Calculations on the TS of the addition channel leading to MoO(OH)Cl₂I in the gas-phase reaction of MoO₂Cl₂ with HI (S = 0 pathway) with ωB97X-D3(BJ) yield a breaking H–I bond length of 1.91 angstrom, a Mayer bond order of the breaking H–I bond of 0.49, a Mo-I distance (forming bond) of 3.15 angstrom, a BO_Mayer(Mo–I) of the forming bond of 0.52, a H-O distance (forming bond) of 1.20 angstrom and a BO_Mayer(H–O) of the forming bond of 0.44. Calculations on the removal of one surface atom as SiO(g) on Si₀.₅Ge₀.₅(100) with 6.5 O atoms per nm² adsorbed onto its 2×1 phase of doubly Cl-occupied dimers (one Cl on each atom) (1.23 nm² supercell) with HSE06//r2SCAN+rVV10 (remark: not checked against measurements; a rebuilt layer, which a real surface needn't reach; an upper bound; one random arrangement of the alloy) yield a removal energy at the easiest site found, with any ligands taken from the surface of 3.70 eV. Calculations on Ca adatom on free-standing graphene with a hexavacancy (one six-membered ring missing) whose 6 rim atoms are replaced by N with RPBE on r2SCAN+rVV10 geometries (remark: the same calculation in r2SCAN+rVV10 missed its lab check) yield an E_bind at the most favourable binding site, free-atom reference, positive when bound of 6.49 eV and a ΔE at the most stable site, relative to an adatom on the defect-free sheet of -6.14 eV. With binary-encounter-Bethe (BEB) theory on Hartree-Fock orbitals with an ωB97M-V threshold, we obtain for gaseous SnF(dmamp) (name: (1-dimethylamino-2-methyl-2-propoxo)fluorotin) (remark: not checked against measurements) an electron-impact ionisation rate coefficient for Maxwellian electrons at kT = 2 eV of 4.8e-16 m³/s, an electron-impact ionisation rate coefficient for Maxwellian electrons at kT = 3 eV of 3.7e-15 m³/s, an electron-impact ionisation rate coefficient for Maxwellian electrons at kT = 5 eV of 2.5e-14 m³/s and an electron-impact ionisation rate coefficient for Maxwellian electrons at kT = 10 eV of 1.4e-13 m³/s. Calculations on a complex of substitutional N and substitutional Zn in diamond cubic Si (charge 0, spin 1/2, about Cs symmetry, nucleus: N with 3 Si at 1.90 Å, part of the defect, 4.1 Å from the atom with the most spin) with hybrid DFT (HSE06) yield a ¹⁴N principal hyperfine coupling constant (smallest in magnitude) of 0.15 MHz, a principal component of A(¹⁴N) with the second-largest magnitude of -0.96 MHz, a principal ¹⁴N hyperfine coupling constant of largest magnitude of -1.15 MHz and a core polarisation term of the ¹⁴N isotropic HFCC of -0.23 MHz. With RPBE//r2SCAN+rVV10, we obtain for the reaction Mg(C5H5)2(g) + H* → MgC5H5* + C5H6(g) (exchange with a surface group; the molecule's C atom bonds to the surface group's H atom, and the rest of the molecule stays on the surface) at a surface P atom on In₀.₅Ga₀.₅P(001)-2×2:H (every dimer bearing a single H, lateral cell area of 1.28 nm²) (remark: not checked against measurements; one random arrangement of the alloy) an adsorption energy before reaction, E(adsorbed) − E(separated) of 0.62 eV, an overall reaction energy, from separated reactants to separated products of 0.15 eV, an energy of reaction from isolated reactants to adsorbed products, before any product desorbs of 1.10 eV and an energy required to desorb the gaseous product of -0.95 eV. Calculations on the 14 O atoms (those within 4 Å of the defect) at an O vacancy holding one H (charge +1; as H on metal; the missing O was bonded to 1 Ga and 2 Zn; nearest metals Ga at 1.9 Å, Zn at 2.0 Å, Zn at 2.3 Å, In at 3.0 Å and Ga at 3.4 Å) in amorphous In-Ga-Zn-O (In:Ga:Zn = 5:1:3) with DFT (r2SCAN) (remark: not checked against measurements; a learned potential made the glass; without the cell's charged background, about 0.2 eV higher per unit of positive charge) yield a mean initial-state chemical shift in O 1s binding energy with respect to the same sites in the defect-free host of 0.16 eV. With transition-state theory on HSE06-D3(BJ)//r2SCAN+rVV10, we obtain for triethylaluminium adsorbed on a full inhibitor layer of (dimethylamino)trimethylsilane (bound by SiMe3(NMe2) + H* → SiC3H9* + C2H7N; 2.8 per nm²) on amorphous SiO2 with 4.1 OH per nm² (1.45 nm² cell) (remark: not checked against measurements; one patch of a glass that a learned potential made; the slab has a lower form; with estimated vibrations) an Arrhenius activation energy Ea,des for desorption of the intact molecule, T = 250 °C of 0.64 eV, a 150 °C rate constant for desorption as the intact molecule, as log10(k/s⁻¹) of 9.9, a 250 °C rate constant for desorption as the intact molecule, as log10(k/s⁻¹) of 11.4 and a 350 °C rate constant for desorption as the intact molecule, as log10(k/s⁻¹) of 12.3.